According to ωB97X-D3(BJ), the protonolysis reaction MoBr4(g) + CH3OH(g) → Mo(CH3O)Br3(g) + HBr(g) has a Mo–Br interatomic distance for the bond that reacts in the first reactant of 2.36 Å, a BO_Mayer(Mo–Br) of the reacting bond in reactant 1 of 1.17, an atomic charge of Mo in the first reactant from Hirshfeld population analysis of 0.49 e, a length of the reacting H–O bond in the second reactant of 0.96 Å and a Mayer bond order of the second reactant's reacting hydrogen–oxygen bond of 0.98.
According to RPBE, Ag at the Rh/TaN coincidence phase boundary, (111) plane of Rh against the Ta-terminated (0001) plane of WC-type TaN (one solute atom per 1.00 nm², matched at 16:13 surface cells, rotated by 13.9°, TaN strained by 1.5% and 1.5%) (remark: the same calculation in r2SCAN missed its lab check; an idealized interface, with no sites tried inside the TaN; the conductor would break within itself first) has a Rice-Wang embrittlement energy per solute atom, signed negative for embrittlers and positive for cohesion enhancers, solute ending up on the TaN fracture surface of -1.39 eV.
According to ωB97M-V/SMD//B3LYP-D4, the third transition state for Si–N bond cleavage by aqueous H3PO4 in the silicon nitride cluster model Si(NH2)2(OH)-NHSiH3 (4 further explicit waters, etchant at 1 mol/L, associative path; at this point: Si-O forms) has a Si–N(leaving group) Wiberg bond index of 0.72, an IAO net charge q(Si) of the central atom of 1.78 e, a charge of the departing N atom in the intrinsic atomic orbital basis of -1.20 e and a Wiberg index for the partially formed Si-O bond of 0.15.
At the optB88-vdW on rev-vdW-DF2 geometries level, an ordered monolayer of the alcohol C10H5F17O (R-OH → RO* + H*, R = 1H,1H,2H,2H-perfluorodecyl, H* on a surface anion) on pristine (110) surface of rutile TiO2 (remark: this kind of calculation missed its lab check; sensitive to the slab's thickness; at one density or more, protons moved, so the layer isn't quite the equation's product) shows a packing density with the lowest energy per molecule among 2.09, 2.61 and 3.49 of 2.09 molecules/nm².
At the HSE06 ΔSCF on r2SCAN+rVV10 geometries level, a C atom (bonded to 3 H and Si; one of 6 alike) of intact adsorbed SiMe3(NHSiMe3) on adsorbate-free hexagonal La2O3(0001) (coverage 0.83 per nm²) (remark: its lab check passed, but had no case like this; a little less sure, as it converged slowly) shows a C 1s core-level binding energy (CLBE, from the surface's pre-adsorption vacuum level, aligned to one measured peak) of 289.20 eV.
According to r2SCAN with HSE06 band edges, Ag on the Ta site (AgTa) in Ta3N5 (Cmcm, orthorhombic) (on the 8f site with 6 N neighbours at a mean 2.09 Å, with the pure elements as reservoirs) (remark: not checked against measurements) has an E_form (EF at midgap) of 8.65 eV and a favored charge state for the Fermi level at the gap center of 2 e.
At the HSE level, a Si dangling bond (backed by two Si and one O) with added SH near the interface of HfO2/SiO2 on Si(001) (0.5 Å into the Si from interface 4, the lower (001) face of Si against SiO2) (remark: one site in one model; the site was built around H, so may be tight; a lower structure may be missing; its depth differs with its charge; not checked against measurements) shows a passivation reaction energy (negative if exothermic) exchanging atoms with orthorhombic S8 and H2 molecules (Fermi level at mid-gap of Si) of -2.08 eV and a reaction energy for passivation by H2S with release of 1/2 H2 (EF at Si mid-gap, negative = exothermic) of -1.66 eV.
According to DD-r2SCAN, W in an interstitial position (W_i) in monoclinic HfO2 (net spin 0 μB at charge +6 and 1 μB at charge +5) (remark: an unsure charge correction; the host also self-traps holes; such barriers missed their lab check, and real ones can be far lower) has a classical thermal barrier for hole capture from the 1D configuration-coordinate model, starting charge state +5 of 0.03 eV and a Marcus activation energy for hole capture by the defect in charge state +5 of 0.02 eV.
At the r2SCAN+rVV10 level, 4-atom niobium cluster on an unsupported MoS2 monolayer with one out of 16 upper-layer S atoms missing (lowest form found, unreacted with the surface) (remark: this method missed its lab check; rests on an intact structure that is metastable against reacting with the surface; the flat form isn't level) shows a formation energy per metal atom (reference: bulk metal) of 1.85 eV and a per-atom atomization energy of the supported cluster, to free atoms and the bare surface of 4.91 eV.
At the r2SCAN on a learned potential's geometries level, an excess carbon atom in a-Ru70Ta30 (mean over cells) (remark: a learned potential made the glass; too high, as those sites weren't relaxed in DFT) shows a median site energy of the other sites relative to the most stable site of 1.21 eV.
According to r²SCAN, the oxygen vacancy with added hydrogen near the interface between SiO2 and (001) silicon (5.3 Å into the amorphous SiO2 from interface 1) (remark: one site in one model; not checked against measurements) has a passivation reaction energy ΔEr (products minus reactants, H2 molecules as the atom reservoir, EF at mid-gap of Si) of 1.00 eV.
At the DD-PBE0 on HSE06 geometries level, the Y-C pair (YAl–CO) in sapphire (Al2O3) (charge +3, spin 1/2, about C1 symmetry, nucleus: O with 4 Al at 1.84 to 1.96 Å, 2.52 Å from the atom with the most spin) (remark: the sign means little, as η is near 1) shows a ¹⁷O quadrupolar coupling constant CQ of 2.15 MHz.
According to DD-PBE0 on HSE06 geometries, Fe on Ga's site next to interstitial F in wurtzite GaN (P63mc) (charge -1, spin 5/2, about Cs symmetry, nucleus: Ga with 4 N at 1.91 to 1.95 Å, 3.2 Å from the atom with the most spin, mean of 2 alike) (remark: the isotropic part lacks core polarization) has a ⁶⁹Ga isotropic hyperfine coupling of 4.36 MHz and a dipolar hyperfine coupling T(⁶⁹Ga) (A∥ = A_iso + 2T) of 0.81 MHz.
According to r²SCAN, Rh on Zr's site in HfZrO4 (P-1) (an ordered alloy) (remark: the spin is unsure) has a Rh local moment for q = +2 (PAW sphere) of 1.39 μ_B, a Rh local moment for q = +1 (PAW sphere) of 1.13 μ_B and a Rh local moment for q = 0 (PAW sphere) of 0.72 μ_B.
According to GGA-PBEsol, Co (Fm-3m, cubic) (in tension along [100], other stresses relaxed) (remark: past the first instability in PBEsol) has a bond length d of the most stretched Co–Co pair at a tensile strain of 45% of 2.986 Å and a bond length d of the most stretched Co–Co pair at a tensile strain of 47.5% of 3.021 Å.
According to B3LYP-D4/C-PCM, H3O⁺-mediated Al–N bond hydrolysis in AlCl2(H2O)–NH2 (AlN cluster model) in aqueous solution (3 further explicit waters, etchant at 1 mol/L, hydrolysis) (remark: this method missed its lab check; the metal has fewer neighbors than in many solids, so may react far more easily than its film; the metal may hold too few waters; ωB97M-V's barriers on metals are below measured ones) has a free energy difference at 25 °C between the two points that fix the ωB97M-V barrier (upper minus lower) of 57.2 kJ mol⁻¹.
At the r2SCAN on HSE06 geometries level, Ag on the Zr site (AgZr) in monoclinic ZrO2 (P2_1/c, monoclinic) (charge -2, spin 1/2, about C1 symmetry, nucleus: Zr with 7 O at 1.97 to 2.28 Å, 3.84 Å from the atom with the most spin) (remark: hardly checked against measurements for such a metal; the isotropic part is numerically unsure by about 3 MHz; the isotropic part lacks core polarization; in a test radical the isotropic part was over 25% off the all-electron value) shows a ⁹¹Zr Fermi contact term A_iso of -4.54 MHz.
At the PBEsol (partly with r2SCAN force constants) + T-matrix level, a vacant O lattice site in ZnO (charge +2) (remark: not checked against measurements; the defect's scattering is probably a little low; a charged defect's resonance can depend on the cell's size; a lower structure may have been missed; this charge state may not be the stable one) shows a lowest resonant phonon-scattering frequency, sharp or broad, from the scattering phase shifts of 2.2 THz.
According to HSE, a Si vacancy near the interface of Si3N4 on Si(001) (1.2 Å into the Si from interface 1) (remark: one site in one model; one charge is only metastable; the defect moves or rebonds away from this site; includes a wider rearrangement of the stack; this method missed its lab check) has a trap energy ET − EV for the +2/+1 transition, referenced to the Si valence band of -0.19 eV.
At the r²SCAN level, F on O's site in amorphous Ga-Zn oxide (Ga:Zn = 2:1) (at an O site originally bonded to Ga at 1.89 Å, Ga at 1.93 Å, Ga at 1.96 Å, Fermi level at the conduction band minimum, against ½F2 and ½O2) (remark: a learned potential made the glass; not checked against measurements; one site in one model; includes a lasting rearrangement of the glass) shows an energy of formation for charge state +1 of -0.89 eV.
According to ωB97M-V/SMD//B3LYP-D4, the reaction in water of the H2F3⁻ anion with the silicon nitride model compound Si(NHSiH3)2(NH2)-NH2 to break the Si–N bond (3 further explicit waters, etchant at 1 mol/L, an alternative to the lowest path found, associative path) (remark: this method missed its lab check; ωB97M-V's Si-N barriers are far below those from measured etch rates) has an activation free energy at 25 °C (largest rise from the reactants or any earlier minimum) of 33.4 kJ mol⁻¹.
According to BEEF-vdW on rescaled rev-vdW-DF2 geometries, substitutional Nb on one Si site 0.4 Å below the Si-terminated NbSi2(10-12) surface (remark: the same calculation in rev-vdW-DF2 missed its lab check on pure metals) has a substitutional formation energy E_form (Nb supplied by solid niobium, Si removed to solid silicon) of 1.54 eV and a seg. energy (ref. like site at depth 4.1 Å, negative favors this site) of -0.32 eV.
At the PBEsol on HSE06 geometries level, F on O's site next to Y on Hf's site in HfSiO4 (I41/amd) (charge -1, spin 1/2, about Cs symmetry, nucleus: Si with 4 O at 1.64 to 1.68 Å, 2.89 Å from the atom with the most spin) (remark: this charge is never the stable one) shows a Voronoi atomic spin population ρ of 0.111 electrons.
According to HSE06 on r2SCAN geometries, a Ga atom (bonded to 4 O at 1.80 to 1.89 Å) in amorphous Ga-Zn mixed oxide with a molar Ga-to-Zn ratio of 5:1 (defect-free, quenched sample 6) (remark: such values missed their lab check; a learned potential made the glass; the sign means little, as η is near 1) has a C_Q (e²qQ/h) of ⁷¹Ga of -16.1 MHz.
According to CCSD(T)//ωB97X-D3(BJ), the gas-phase dissociation ZrCl4(C2H4) → ZrCl4 + C2H4 (remark: not checked against measurements) has a bond dissociation energy (BDE) at 0 K of 0.19 eV.
According to r2SCAN with HSE06 band edges, O in an interstitial position (O_i) in YAl3N4 (Cm, monoclinic) (an ordered alloy) (remark: a lower state may be missing) has a highest thermodynamically stable charge state of 2 e.
According to r2SCAN molecular dynamics, one impact of a neutral 25 eV H atom on restructured a-Si3N4 with NH2 and NH (incident along the normal, aimed at a point 0.1 Å from the highest Si atom, on a line that passes 0.60 Å from H 0.7 Å above the top and 0.66 Å from N at the top, slab at 0 K, depths below the host's highest atom, negative above it) (remark: one trajectory, not a mean; a learned potential made the glass) has a distance between the projectile and the closest atom at time 0.1 fs of 2.82 Å, a distance between the projectile and the closest atom at time 1 fs of 2.21 Å, a distance between the projectile and the closest atom at time 2 fs of 1.62 Å, a distance between the projectile and the closest atom at time 2.9 fs of 1.06 Å, a distance between the projectile and the closest atom at time 3.8 fs of 0.68 Å and a distance between the projectile and the closest atom at time 4.8 fs of 0.83 Å.
According to PBEsol ΔSCF on r2SCAN+rVV10 geometries, a Mo atom (in ClMoO2; bonded to 2 O and Cl, and to N of the surface) of the adsorbed product of the step N-H* + MoO2Cl2 → N-MoO2Cl* + HCl on θ-TaN(0001), with a full layer of NH in the places of the next N (coverage 1.12 per nm²) (remark: its lab check passed, but had no case like this; an idealized termination; the program warned about the relaxation's electronic state; the slab is probably too thin, so it may be 0.4 eV off; its calibration, in a metal, may not carry over; the product may have lower forms; less sure for a transition metal in a compound) has a Mo 3d5/2 binding energy (referenced to the Fermi level, calibrated to one measured line) of 230.04 eV.
At the HSE level, interstitial O near the a-HfO2/a-InGaZnO4 interface (5.9 Å into the amorphous InGaZnO4 from interface 2, bonded to 1 In + 1 O + 1 Zn at charge 0, bonded to 1 Ga + 1 In + 1 Zn at charge -2) (remark: one site in one model; its depth differs with its charge; this method missed its lab check) shows a U_eff = E(q+1) + E(q−1) − 2E(q) at q = -1 of -0.98 eV.
According to PBEsol on HSE06 geometries, Ti on the Ga site (TiGa) in GaP (charge 0, spin 1/2, about D2 symmetry, nucleus: Ga with 4 P at 2.35 to 2.36 Å, 3.89 Å from the atom with the most spin, mean of 4 alike) (remark: another electronic state than HSE06's; the isotropic part lacks core polarization) has a ⁶⁹Ga isotropic hyperfine coupling of 115 MHz and a dipolar hyperfine coupling T(⁶⁹Ga) (A∥ = A_iso + 2T) of 2.61 MHz.
According to RPBE//rev-vdW-DF2, the reaction TiCpCl3* → TiCl3* + (Cp)* on Al-terminated γ-TiAl(110) precovered with 3.7 CH3CH(CH2)CH3 per nm² (1.37 nm² cell) (remark: the surface itself rearranges; the layer rearranges into a higher form than its reference, and a lower one may exist; may include a further rebuilding of the surface; no saddle, and the path may rise further; the reactant is unbound in this method, so this means little) has a peak energy of the proposed reaction pathway with respect to the adsorbed reactant of 3.60 eV.
According to PBE0-D3(BJ)/SMD//B3LYP-D4, the aqueous cleavage of the Si-O bond of Si(C6H5)(OH)2-OSiH3 (a cluster model of a low-k film or a silane's monolayer) by OH⁻ (3 further explicit waters, etchant at 1 mol/L, associative path) (remark: this method missed its lab check) has a complexation free energy at 25 °C (reactant complex minus separated reactants) of -12.8 kJ mol⁻¹, an activation free energy from the separated reactants to the first transition state (Si–O bond formation) at 25 °C of 37.0 kJ mol⁻¹, a ΔGIM relative to the sum of the isolated reactants (adduct intermediate, T = 25 °C) of 16.8 kJ mol⁻¹, a Gibbs energy of the Si–O cleavage transition state (TS2) at 25 °C measured from the reactants at infinite separation of 35.5 kJ mol⁻¹ and a Gibbs free energy change from the separated reactants to the product complex at 25 °C of -16.3 kJ mol⁻¹.